Within DFT (PBE), a Ge-on-B substitution (GeB) (site 2 of 2) in B3Al2As5 [C2] (x_Ge = 11.1%) is found to have a unit-cell edge length a of 11.45 Å, a unit-cell parameter b of 5.256 Å, a unit cell dimension c of 8.178 Å, an average distance from the dopant site to its 4 nearest neighbors of 2.453 Å and a per-atom volume change ΔV/V0 of 3.321 %.
Within DFT (PBEsol), InGaAsP [I212121] is found to have a volume per atom of 23.9 A^3/atom.
The (11-20) surface of Si2GeSn [P3m1] (6.1 Å film, hydrogen-capped) was studied in DFT (PBEsol), where its valence band maximum below the vacuum level equals 5.03 eV.
Within DFT (PBEsol), a (110) film of PtNi2 (about 8 Å thick ({100} on the underlying cubic axes)) is found to have a magnetization M of 0.54 μ_B/atom.
When the (110) surface of GaAs (F-43m) is measured, the electron affinity is 4.05 eV (single crystal, (110) face, cleaved surface). The (110) surface of zinc-blende GaAs [F-43m] (16.1 Å film) was studied in DFT (PBEsol), where its CBM depth below vacuum equals 4.09 eV.
Within PBE+D3, the (11-20) CaCd2As2 surface [P-3m1] (6.7 Å thick) is found to have a calculated lowest direct band-gap energy E_dir of 0.200 eV.
the (110) α-Sn surface [Fd-3m] (11.8 Å film with H-terminated surfaces) was studied in DFT (r2SCAN), where its γ (relative to bulk and molecular H2) equals 0.496 J/m^2.
Within DFT (LDA), the (100) PtNiAlAs surface [Pmn21] (7.4 Å thick) is found to have a density of electronic states g(E) within roughly 0.2 eV on either side of the Fermi level of 0.504 states/eV per atom.
Within DFT (PBEsol), the (010) Fe3Ni surface [Cmmm] (7.8 Å thick) is found to have a ⟨dNN⟩ of 2.409 Å, a film thickness (nucleus to nucleus) of 5.907 Å and a shortest interatomic contact of 2.380 Å.
The (11-20) surface of In2Bi [P-6m2] (13.6 Å film) was studied in DFT (LDA) (remark: doubtful: it includes the strain energy of another functional's geometry), where its γ_surf equals 0.46 J/m^2.
Within SevenNet-0 (machine-learned potential), CoRh2Al3 [P-3m1] is found to have a Voigt–Reuss–Hill shear modulus of 39.45 GPa, an isotropic Young's modulus in the Voigt–Reuss–Hill (VRH) scheme of 110.4 GPa, a max. Γ phonon freq. (computed cell) of 279.8 cm^-1, a ΔH_mix relative to CoAl (Pm-3m) and RhAl (Pm-3m) of 8.033 meV per atom, a Poisson's ratio from the Hill-averaged bulk and shear moduli of 0.399 and a polycrystalline longitudinal sound velocity of 5.646 km/s.
The (100) surface of RhCuAl4 [I422] (12.0 Å film) was studied in PET-OMAD-S (machine-learned potential), where its γ_surf equals 1.67 J/m^2.